Simulation summary

Task: estimate the r2SCAN+rVV10 with PBEsol's Born charges and ε∞ result for SrTiO3 perovskite with 2 Sc on Ti sites and 1 oxygen vacancy per 8 f.u. (0 K clamped monodomain response, lowest-energy atomic arrangement found, zero-stress geometry in P1, axes apc ≤ bpc ≤ cpc) (remark: this method missed its lab check; a very soft mode makes the permittivity uncertain along one axis; the cell is polar, so this may be a frozen ferroelectric's response; omits the quantum motion that keeps real SrTiO3 non-polar).
Answer: directionally averaged static relative permittivity εr 141, εa(0) 141, εb(0) 186 and static dielectric constant along c 95.8

Q: What does r2SCAN meta-GGA give for Cl at the 52.2° Σ75 (3 -4 0)/(2 -11 10) asymmetric GB in bcc Mo (lowest-energy solute arrangement identified, 2.69 per nm²) (remark: the solute changed the boundary's structure)?
A: The minimum Cl–Mo separation is 2.40 Å, the mean net atomic charge of the Cl solutes from Bader analysis is -0.73 e and the mean volume of the Voronoi polyhedra centred on solute chlorine atoms is 17.5 Å^3.

Task: estimate the HSE06 on r2SCAN+rVV10 geometries result for the 180° wall between polar domains on the (11-20) plane of wurtzite MgTe (armchair 180° wall, a-lattice strained biaxially by -3%, ⊥ Ps) (remark: not checked against measurements; small changes of the gap are unreliable).
Answer: calculated energy band gap (of a single domain, on the supercell's k-mesh) 3.27 eV, calculated energy band gap (with the walls, on the supercell's k-mesh) 3.33 eV, VBM energy measured from the VBM of a single domain -0.01 eV and CBM shift with respect to the single domain 0.04 eV

Q: What does HSE06 hybrid DFT give for Mo-site Zr in free-standing 2H-MoS2 single layer (remark: a lower bound, as the guest's own compounds aren't counted; not checked against measurements)?
A: The E_form (neutral, Mo-rich, hcp Zr reservoir) is -0.15 eV and the E_form (neutral, S-rich, hcp Zr reservoir) is -3.07 eV.